Computed values

Mn4CrSe8 [#166] was studied in r2SCAN+SOC, where its spin part of the magnetisation equals 0.75 T.